DFT results

Compound & Symmetry & Case & Theory & Density of states N(E) averaged over approximately E$_{F}$ ± 0.4 eV [states/eV per atom] & Spin polarisation near the Fermi level [%] & net magnetic moment of the simulation cell (spin only) [μ_B] & Largest local spin magnetic moment μ$_{spin}$ [μ_B] \\
\hline
Fe & I4/mmm & Cu substituting for Fe, 1 in 32 & DFT (PBE) & 1.296 & 1.22 & 2.452 & 1.826 \\